Calculated properties

At the r²SCAN+U level, Ba2CoO6U (space group #225) shows a site magnetic moment (max.) of 2.61 μ_B, a magnetization of 0.00 T and a lowest energy among non-FM spin configurations, referenced to FM of -1 meV per magnetic atom.
At the DFT (r2SCAN) level, Ca2Na2O5Th (space group #12) shows a theoretical density of 5.06 g cm⁻³, an E_hull (compound itself excluded from the hull) of 17 meV/atom and a cohesive energy Ec of 5.62 eV/atom.
At the r²SCAN+rVV10 level, iridarsenite (iridium diarsenide) shows a theoretical density of 10.83 g cm⁻³, an E_hull (compound itself excluded from the hull) of -123 meV/atom and a cohesive energy Ec of 5.13 eV/atom. Experimentally, it has a density of 10.92 g/cm³ (arsenopyrite, 298 K).
According to r²SCAN+U, Br6Cs2NbV (space group #164) has a mean atomic volume of 33.8 Å3/atom.
At the hybrid DFT (HSE06) level, potassium magnesium vanadate (KMgVO4) (space group #9) shows a calculated min. direct gap of 5.51 eV.
According to DFT (r2SCAN), AsPU2 (space group #15) has a calculated electronic band gap of 0.00 eV.
According to DFT (r2SCAN), CaLaYO4 (space group Cmc21) has a total magnetic moment per atom of 0.00 μB per atom.
At the hybrid DFT (HSE06) level, MgP2Sr2 (space group #36) shows a calculated min. direct gap of 2.21 eV, a theoretical density of 3.24 g cm⁻³ and an E_hull (compound itself excluded from the hull) of -28 meV/atom.